Calculations on one HF molecule in amorphous hydrogenated carbon (a-C:H) containing 36 at.% hydrogen (C96H54 model) (most stable site in a single supercell, center 2.75 Å from the nearest unperturbed host atom, shortest guest–host distance d(H–C) = 2.04 Å) with PBE0-D3(BJ) on r2SCAN+rVV10 geometries (remark: not checked against measurements; the glass is a bond-switching model) yield an energy of solution from the gas phase (negative if energetically favourable) of -0.50 eV.

With optB88-vdW//r2SCAN+rVV10, we obtain for the reaction O-[C4H12NSi]* + Ru(acac)3 → O-Ru(acac)2* + [C4H12NSi]acac (Ru(acac)3 = tris(acetylacetonato)ruthenium) at a full inhibitor layer of bis(dimethylamino)dimethylsilane (bound by SiMe2(NMe2)2 + H* → SiC4H12N* + C2H7N; 2.1 per nm²) on amorphous SiO2 with 4.1 OH per nm² (1.45 nm² cell) (remark: not checked against measurements; one patch of a glass that a learned potential made; the slab has a lower form) an energy of the adsorbed products relative to the separated reactants of 1.70 eV and a ΔEr for non-interacting reactants going to non-interacting products of 2.12 eV.

Calculations on the gas-phase reaction GeH3(CF3) → GeH2 + CHF3 with r2SCAN-D4//PBE0-D3(BJ) (remark: not checked against measurements) yield a reaction enthalpy change, ΔH_rxn (298 K) of 135.2 kJ/mol.

Calculations on one absorbed water molecule (undissociated or split into a hydroxyl pair) in an amorphous oxide with cation ratio In:Ga:Zn = 2:1:2 (at a site beside a void where it rests at charge 0 as two hydroxyls, with O bonded to In at 2.11 Å, In at 2.22 Å, and O bonded to Ga at 1.85 Å, In at 2.16 Å, Fermi level at the conduction band minimum, against water vapour) with r2SCAN (remark: a learned potential made the glass; not checked against measurements, and a related check on crystals missed; without dispersion; one site in one model) yield an E^f (q = 0) of -1.00 eV.

Calculations on gaseous IrO4 (name: iridium tetroxide) with ωB97M-V//ωB97X-D3(BJ) yield an O 2p character of the added electron's orbital in the geometry-optimised anion of 64 %, an Ir 5d character of the added electron's orbital in the geometry-optimised anion of 35 % and a r_rms of the extra electron's orbital in the relaxed anion of 1.6 Å.

With r2SCAN + transition-state theory with r2SCAN vibrations, we obtain for Ru2 Si1 [Pnma, orthorhombic] (0.2 at.% Ru-rich) (remark: this method missed its lab check on diffusion in compounds; a lower path may exist) an Arrhenius activation energy of the c-axis mass-transport diffusion coefficient of Si (not the tracer coefficient) at 300 °C of 4.57 eV, a lg D of Si parallel to c at 100 °C, mass-transport diffusivity rather than tracer diffusivity, D in cm² s⁻¹ of -59.3, a lg D of Si parallel to c at 300 °C, mass-transport diffusivity rather than tracer diffusivity, D in cm² s⁻¹ of -38.0, a lg D of Si parallel to c at 400 °C, mass-transport diffusivity rather than tracer diffusivity, D in cm² s⁻¹ of -32.0, a pre-exponential factor of the net-transport (non-tracer) diffusion coefficient of Si along the c axis of 200 cm²/s and a c-axis diffusion activation volume of Si for net transport, not tracer diffusion of 0.57 atomic volumes.

With rev-vdW-DF2//r2SCAN+rVV10, we obtain for MoO2Cl2 adsorbed on a full inhibitor layer of bis(dimethylamino)dimethylsilane (bound by SiMe2(NMe2)2 + H* → SiC4H12N* + C2H7N; 2.3 per nm²) on hydroxylated monoclinic ZrO2(-111), with 4.5 bridging OH per nm² (1.33 nm² cell) (remark: not checked against measurements; the reference layer relaxed to a lower form) an adsorption energy for molecular (undissociated) adsorption, negative if favourable of -0.29 eV.

Calculations on the band of the symmetric N-H stretch of weakly hydrogen-bonded NH2 bonded to Si (5 modes per cell) at the reacting site before the step Mo(CO)6 → Mo(CO)5* + CO on (0001) face of beta-Si3N4 carrying 6.0 NH2 sites and 6.0 NH sites per nm² (cell area 1.5 nm²) with PBEsol (remark: not checked against measurements) yield an infrared intensity I⊥ (per cell, field perpendicular to the surface plane) of 11 km/mol.

With B2GP-PLYP-D3(BJ)//ωB97X-D3(BJ), we obtain for F atom loss from gaseous SbOF2 to form SbOF (remark: not checked against measurements) a bond strength (BDE, 0 K) of 2.80 eV.

With ωB97M-V//ωB97X-D3(BJ), we obtain for the dissociative attachment process e + CHCl2I → Cl + CHClI⁻ in the gas phase (remark: not checked against measurements) a thermodynamic threshold energy at 0 K of 1.50 eV.

With r2SCAN molecular dynamics, we obtain for the recoil ejection of O from the surface of initially bare TiN(100), then modified (added O: 5.6 per nm²) (kick along the outward normal to the O atom, which has 2 O-Ti bonds to the surface and is outermost, 0.71 nm² cell at 0 K) (remark: not checked against measurements) a recoil energy threshold of 9.62 eV and a threshold recoil energy divided by the unrelaxed removal energy of 1.12.

With LAK on r2SCAN geometries, we obtain for a Ga atom (bonded to 4 O at 1.81 to 1.92 Å) in amorphous InGaZnO4 (defect-free, quenched sample 5) (remark: such values missed their lab check; a learned potential made the glass) a ⁷¹Ga quadrupolar coupling constant C_Q of 20.8 MHz.

Calculations on BH2(a) → BH(a) + H(a) on the Ni(111) facet with harmonic transition-state theory on r2SCAN+rVV10//rev-vdW-DF2 (remark: the same calculation in rev-vdW-DF2 missed its lab check on barriers) yield a log10 of the rate constant of the forward reaction in s⁻¹ at 200 °C of 11.8, a log10 of the rate constant of the forward reaction in s⁻¹ at 300 °C of 12.1, a log10 of the rate constant of the forward reaction in s⁻¹ at 400 °C of 12.3 and a log10 of the reverse rate coefficient in s⁻¹ per surface site at 300 °C, for unit coverages of the reacting species of 10.9.

Calculations on gaseous W(NtBu)2⁻ (doublet, anion of: bis(tert-butylimido)tungsten) with B2GP-PLYP-D3(BJ)//ωB97X-D3(BJ) yield an electronic energy of the quartet relative to the doublet of 0.36 eV.

With B3LYP-D4/C-PCM, we obtain for the aqueous cleavage of the Ge-Si bond of Ge(SiH3)(OH)2-SiH3 (a cluster model of SiGe) by F⁻ (6 further explicit waters, etchant at 1 mol/L, direct path with no adduct) (remark: this method missed its lab check; ωB97M-V's barriers for Ge and SiGe are far above those from measured etch rates) a G(top) − G(bottom) at 25 °C for the two points that set the ωB97M-V barrier of 135.9 kJ/mol.

Calculations on the formation of SiI* and Me-amd* from SiIN(C(CH3)(NCH3))(CH3)* on the Ni-terminated (100) facet of δ-Ni2Si (indexed with b < a < c) (Me-amd: N,N'-dimethylacetamidinate) with harmonic transition-state theory on optB88-vdW//rev-vdW-DF2 (remark: the same calculation in rev-vdW-DF2 missed its lab check on barriers; a bond is so stretched that an adsorbate may be little more than its pieces) yield a log10 of the reverse rate coefficient in s⁻¹ per surface site at 300 °C, for unit coverages of the reacting species of 7.8.

With r2SCAN, we obtain for an O atom (of a hydroxyl; neighbours Ga at 1.96 Å (which has 5 O), In at 2.15 Å (6 O); H at 0.995 Å; 1.0 Å from the defect) at interstitial H (charge +1; as a hydroxyl; nearest metals Ga at 2.4 Å, Ga at 2.5 Å, In at 2.5 Å, Ga at 2.8 Å and Ga at 2.9 Å) in a-InGaO (In:Ga = 1:5) (remark: not checked against measurements; a learned potential made the glass; without the cell's charged background, about 0.2 eV higher per unit of positive charge; with the core hole its sign may differ) an O 1s XPS binding energy shift (initial-state approximation) referenced to the mean of all O sites in the defect-free film of 1.01 eV and an initial-state chemical shift of the O 1s XPS binding energy from the same atom's defect-free value of 1.59 eV.

With HSE06 on r2SCAN geometries, we obtain for a Ga atom (bonded to 4 O; to 5 O without the defect; 2.91 Å from the defect) at interstitial H (charge -1; as a hydroxyl; nearest metals In at 2.4 Å, In at 2.5 Å, Ga at 2.9 Å, Ga at 2.9 Å and In at 3.1 Å) in amorphous InGaZnO_x (In/Ga/Zn molar ratio 4/2/3) (remark: such values missed their lab check; a learned potential made the glass; it may ionize in a larger cell; metals trap two of the electrons, and in HSE06 such forms are almost never as stable as charge +1; includes a lasting rearrangement of the glass; the sign means little, as η is near 1) a ⁷¹Ga quadrupolar coupling constant C_Q of 17.0 MHz.

Calculations on HF* → F* + H* on Si-terminated Mo3Si(110) with rev-vdW-DF2 yield a breaking F-H bond distance at the TS of 1.30 Å, a ν_imag of the transition state (magnitude, slab frozen) of 932 cm-1, a q_Bader(ads) at the TS of -0.60 e and a ΔZPE‡ (forward) of -0.14 eV.

With r2SCAN+rVV10, we obtain for the reaction Hf* + 4 F* + Al(CH3)3(g) → Hf vacancy + HfF3(CH3)(g) + AlF(CH3)2(g) at a top Hf atom (originally bonded to 5 F and 1 O) on amorphous HfO2 with 6.7 F/nm² (1.19 nm² surface cell) (remark: this method missed its lab check on which materials etch; one patch of a glass that a learned potential made; the surface is metastable, as it has a lower form) an energy change of the overall reaction per etched atom of 4.42 eV.

With r2SCAN on r2SCAN+rVV10 geometries, we obtain for one He atom in borophosphosilicate glass with three B and two P to 14 Si (modelled as Si28B6P4O75) (at one cell's lowest site, centred 2.97 Å from the nearest atom of the undisturbed glass, closest contact He to O 2.97 Å) (remark: not checked against measurements; the glass is a bond-switching model) an energy of solution from the gas phase (negative if energetically favourable) of 0.00 eV.

Calculations on gaseous CuCl2 (name: copper dichloride) with PBE0-D3(BJ)//ωB97X-D3(BJ) yield an ionization energy without geometry relaxation of 11.01 eV.

Calculations on the gas-phase reaction Pt(CH3)2(cod) → Pt(CH3)(cod) + CH3 (cod: 1,5-cyclooctadiene) with CCSD(T)//PBE0-D3(BJ) (remark: not checked against measurements) yield a molar enthalpy of reaction at 298 K of 300.9 kJ/mol.

With LAK ΔSCF on r2SCAN geometries, we obtain for an In atom (neighbours O at 2.05, 2.07, 2.09 and 2.10 Å; nearest metal Zn at 3.12 Å; 2.29 Å from the defect) at an O vacancy (charge +2; the missing O was bonded to 2 In and 2 Zn; nearest metals Zn at 2.1 Å, In at 2.3 Å, In at 2.5 Å, Zn at 3.0 Å and Zn at 3.1 Å) in a-InZnO (In:Zn = 1:1) (remark: not checked against measurements; a learned potential made the glass; without the cell's charged background, about 0.2 eV higher per unit of positive charge) an In 3d core-level shift (CLS) from the mean In binding energy in the pristine film of 0.34 eV.